Formula  Symmetry  Method  Result
Sr2Rh3PtGe4  P-4m2, no. 115  DFT (r2SCAN)  reflectance at 450 nm 42 %; reflectance at 550 nm 48 %; reflectance at 633 nm 60 %; reflectance at 650 nm 63 %
CaY2InO  P4/mmm  DFT (r2SCAN)  Drude plasma frequency 2.96 eV; r.m.s. Fermi speed 4.29 ×10⁵ m/s; λ × ρ0 24.3 ×10⁻¹⁶ Ω m²; smallest principal plasma frequency 2.41 eV; plasma frequency along the direction where it is highest 3.21 eV; ρλ product along the best axis 20.6 ×10⁻¹⁶ Ω m²
NiPd5Cu2  Pbam, no. 55  DFT (r2SCAN)  E_form -0.1 eV atom⁻¹
C6H6BrCdNO3  P-1, no. 2  r²SCAN with spin–orbit coupling  r2SCAN gap with SOC 3.67 eV
akdalaite (Al5O7(OH))  -  DFT (r2SCAN)  shortest O–H distance 0.98 Å; shortest Al–O distance 1.80 Å
MgTiNi14  P4/mmm, no. 123  DFT (r2SCAN)  density of states at the Fermi level 1.01 per eV per atom
Cr3Si-type Mo3Al  -  DFT (r2SCAN)  perceptual lightness L* 81; CIELAB a* (+ red, − green) -1; color parameter b* 3; C* 3
Ba3Y2MoO9  C2/c, no. 15  DFT (r2SCAN)  electron effective mass m* 1.60 m_0
Ca6RhCu2  P2_1/c, no. 14  DFT (r2SCAN)  Ca 3d PDOS at EF (states/eV/Ca atom) 0.43; Rh 4d PDOS at EF (states/eV/Rh atom) 0.12; Cu 3d PDOS at EF (states/eV/Cu atom) 0.034
K3FeV2O8  P-3m1, no. 164  r²SCAN+U  electric field gradient (EFG) Vzz at iron nuclei -0.37 ×10²¹ V/m²; ηQ(Fe) 0.00; electric field gradient (EFG) Vzz at vanadium nuclei -2.86 ×10²¹ V/m²; ηQ(V) 0.00; V quadrupolar coupling magnitude 3.59 MHz; V NQR frequency ν_NQR (highest line) 0.770 MHz
BiCrTeO6  P-31c, no. 163  r²SCAN+U  Te 5s PDOS per atom integrated over occupied states 0.7; barycentre of the filled part of the Te 5s band referenced to the valence band edge Ev -10.08 eV; Te 5p PDOS per atom integrated over occupied states 1.2; barycentre of the filled part of the Te 5p band referenced to the valence band edge Ev -6.14 eV; O 2p PDOS per atom integrated over occupied states 5.0; barycentre of the filled part of the O 2p band referenced to the valence band edge Ev -3.40 eV
Pd8Ag  I4/mmm  DFT (r2SCAN)  fractional change in magnetic moment per fractional change in volume 10.4; bulk modulus of elasticity 167 GPa